Simulation summary

We ran r²SCAN+rVV10 on LiInTeSe [I212121] and found that its shear modulus is 13 GPa and its Young's modulus is 35 GPa.

When LaMg2Pd [Cmcm] is calculated with PBE, the shear modulus is 24.5 GPa and the Young's modulus is 64 GPa.

When TlLuMg3S5 [Pmm2] is calculated with r²SCAN+rVV10, the shear modulus is 39 GPa and the Young's modulus is 97 GPa.

We ran r²SCAN+U on CsVP2O7 [P21/c] and found that its shear modulus is 43 GPa and its Young's modulus is 106 GPa.

When half-Heusler LuNiBi [F-43m] is calculated with r2SCAN, the shear modulus is 58.6 GPa and the Young's modulus is 145 GPa.

When GdOs3B [P63/mmc] is calculated with r2SCAN, the shear modulus is 63 GPa and the Young's modulus is 174 GPa.

When K2HfF6 [Fm-3m] is calculated with r²SCAN+rVV10, the shear modulus is 8 GPa and the Young's modulus is 21 GPa.

When Ca2Y2Sn2O [I4/mmm] is calculated with r²SCAN+rVV10, the shear modulus is 47 GPa and the Young's modulus is 116 GPa.

When GdYbAl6 [I4mm] is calculated with r2SCAN, the shear modulus is 51.1 GPa and the Young's modulus is 124 GPa.

We ran r²SCAN+rVV10 on K2Tl8Se5 [P1] and found that its shear modulus is 11 GPa and its Young's modulus is 29 GPa.

We ran r2SCAN on Ba2CdP2 [Cmc21] and found that its shear modulus is 24 GPa and its Young's modulus is 61 GPa.

We ran r²SCAN+rVV10 on AuTl2As [Cmcm] and found that its shear modulus is 4 GPa and its Young's modulus is 11 GPa.

When CsAgHg2I6 [P1] is calculated with r²SCAN+rVV10, the shear modulus is 4 GPa and the Young's modulus is 10 GPa.

We ran r2SCAN on LiZrPb [P63/mmc] and found that its shear modulus is 57.3 GPa and its Young's modulus is 138 GPa.

We ran r²SCAN+rVV10 on Ba2BiNbN2 [P21/m] and found that its shear modulus is 26 GPa and its Young's modulus is 64 GPa.

We ran PBE on Ce2ScB4 [R-3m] and found that its shear modulus is 43 GPa and its Young's modulus is 110 GPa.